- β1-Ni3Si, under biaxial strain of +3.6% in the (111) plane, other dimensions fixed: PET-OMat-S (machine-learned potential) (remark: without LO-TO splitting) highest-frequency Γ mode without LO–TO splitting 284 1/cm
- CdS (P63/mmc, No. 194): revPBE GH 14.76 GPa, VRH-averaged elastic modulus E 41.31 GPa, C11 91.74 GPa, C12 59.72 GPa, C13 46.05 GPa; vs experiment: CdS (P63mc): Young's modulus 45 GPa; CdS (hexagonal, P63mc): shear modulus 15 GPa (polycrystal, 293 K)
- hexagonal La2O2S (P-3m1), +2.4% biaxial strain in the (11-20) plane, other dimensions held: DFT-PBEsol average distance from each atom to its closest neighbor 2.549 Å, minimum first-shell coordination distance d_min of S 3.063 Å, longest S bond length in the first coordination shell 3.096 Å
- Mo3ReS8 (P-6m2, No. 187), at 1.5 GPa: PBE+D3(BJ) lattice constant a 3.129 Å, unit-cell parameter c 23.59 Å, volumetric mass density 6.065 g/cm3, average distance from each atom to its closest neighbor 2.394 Å, minimum first-shell coordination distance d_min of Re 2.393 Å, longest Re bond length in the first coordination shell 2.393 Å
- Sn2TeS (P4/mmm), on the lattice of Pb2TeS: rev-vdW-DF2 C44 15.73 GPa, VRH Poisson's ratio 0.204, longitudinal wave speed cL in a polycrystal 3.527 km/s, polycrystalline shear wave velocity 2.151 km/s, θD from elastic constants 222.2 K
- KBiCrO3 (Imm2, No. 44): DFT-HSE06 theoretical band gap 0.00 eV
- HfSi2O6 (C2, No. 5): DFT-PBE mean atomic volume 16.2 Å3/atom
- PtS2, ultrathin sheet: HSE06@PBE theoretical band gap 2.62 eV
- WMoSeTe3 (Pm), +2% biaxial strain in the (001) plane: PBE+D3(BJ) electronic DOS in a window of about ±0.4 eV centered on the Fermi energy 0.351 states/eV per atom, E_strained − E_unstrained 9.061 meV atom⁻¹, mean in-plane stress (negative in compression) 3.133 GPa
- TiSSe (P3m1, No. 156): HSE03 theoretical band gap 0.00 eV
- ordered GaSb0.75As0.25 (R3m, No. 160): SevenNet-0 (machine-learned potential) mean atomic volume 28.4 Å3/atom
- Co3Zn2O8 (P63mc, No. 186): vdW-DF-C09 maximum local spin moment 0.624 Bohr magnetons